Calculated properties

LAK + Boltzmann transport with a constant mean free path run on CaPdIn (Pnma, no. 62), structure optimized with r2SCAN, axes chosen so that c > a > b (remark: not checked against measurements) finished: relative resistivity change in a transverse magnetic field (orbital effect, averaged over three axes, B times mean free path of 100 T nm) = 3.3 %, relative resistivity change in a transverse magnetic field (orbital effect, averaged over three axes, B times mean free path of 1000 T nm) = 68 %, longitudinal orbital magnetoresistance Δρ/ρ at Bℓ = 100 T nm, averaged over three axes = 1.7 %, longitudinal orbital magnetoresistance Δρ/ρ at Bℓ = 1000 T nm, averaged over three axes = 25 %
ωB97M-V//ωB97X-D3(BJ) run on gaseous BH2Ph, name: phenylborane (remark: not checked against measurements) finished: ionization energy without geometry relaxation = 9.41 eV, adiabatic ionization energy (AIE) = 9.12 eV, vertical electron affinity EA_v = 0.30 eV, EA_ad = 0.45 eV, first VDE of the corresponding monoanion = 0.47 eV
PBEsol on r2SCAN geometries run on α-cristobalite SiO2(101) with 4.9 OCH3 per nm², recoil ejection of CH3 from the surface, kick along the outward normal to the group CH3 as a whole, which has 1 C-O bond to the surface and whose C lies 1.02 Å below the highest atom, 1.63 nm² cell at 0 K (remark: not checked against measurements) finished: rigid separation energy of neutral CH3 from the surface (no atoms relaxed) = 5.14 eV
PBEsol at r2SCAN's lattice run on alpha-Al2O3, H_i-Hf_Al, q = 0, point group C3 finished: length of the defect's H-Hf bond = 1.736 Å
r2SCAN-D4//PBE0-D3(BJ) run on gas-phase reaction SbH2(OEt) → SbH + EtOH (remark: not checked against measurements; the products need a change of spin) finished: one-step enthalpy of the transition state relative to the reactants at 298 K = 182.0 kJ/mol
GGA-PBEsol run on HfO2:Ti (Pca2₁, Ti on 6.25% of cation sites), σ = 0, Hf30Ti2O64 SQS (one configuration), monodomain, direction 1 = longest axis, direction 3 = +P defined from the fluorite structure (remark: not checked against measurements) finished: d33 = -2.0 pm/V, d31 = -4.4 pm/V, d32 = -2.1 pm/V, d15 = -4.4 pm/V, d24 = 7.9 pm/V, effective thin-film piezoelectric constant d33,f, clamped in plane, along c = -3.88 pm/V
r²SCAN run on an O vacancy near the interface of SiO2 on Si(001) (model 2), 1.4 Å into the Si from interface 1, total charge 0, reaction: Si-Si + H2 → Si-H + H-Si (remark: one path at one site in one model; may include a change elsewhere in the stack; not checked against measurements) finished: ETS relative to neutral site + H2(g) = 2.19 eV, EFS relative to neutral site + H2(g) = 0.40 eV
HSE06 (partly with r2SCAN force constants) + T-matrix run on zinc-blende AlAs, Ta_Al, neutral defect with 2 unpaired electrons (remark: not checked against measurements; leaves out scattering by the defect's spin or reorientation) finished: phonon frequency at the scattering resonance = 1.8 THz
ωB97X-D3(BJ) run on gaseous LiMe⁺, doublet, cation of: methyllithium finished: Hirshfeld charge q(Li) = 0.80 e, Hirshfeld partial charge on the methyl (Me) ligand = 0.20 e, integrated spin density on the Li atom (Hirshfeld partitioning) = 0.09, Hirshfeld spin population of the methyl group = 0.91
B3LYP-D4/C-PCM with no outer waters run on dication [Y(C5H7O2)(H2O)6]²⁺ in water, dodecahedral, singlet, ligand bound by 2 carbonyl O; ligand, in any protonation state: acetylacetonate finished: O–H bond length for the most positively charged H = 0.970 Å, vibrational ZPE = 669.5 kJ/mol, ligancy of Y = 8
HSE run on interstitial O in amorphous In-Ga-Zn-O with an In:Ga:Zn atomic ratio of 5:1:6, at a site where it rests at charge 0 as a peroxide ion, with O bonded to In at 2.24 Å, In at 2.31 Å, Zn at 2.42 Å, and O bonded to In at 2.20 Å, In at 2.31 Å, In at 2.35 Å, Fermi level at the conduction band minimum, against ½O2 (remark: a learned potential made the glass; not checked against measurements, and a related check on crystals missed; one site in one model) finished: E_f (q = 0) = 0.22 eV, E_f (q = -2) = -0.98 eV
scalar-relativistic r2SCAN run on isolated neutral Ni–In atom pair, lowest state found, E(AB) − E(A) − E(B) (remark: not checked against measurements) finished: interaction energy at a separation of 0.7 Å = 626.6 eV, interaction energy at a separation of 0.8 Å = 380.8 eV, interaction energy at a separation of 0.9 Å = 239.7 eV, interaction energy at a separation of 1 Å = 152.5 eV, interaction energy at a separation of 1.1 Å = 97.06 eV, interaction energy at a separation of 1.2 Å = 61.20 eV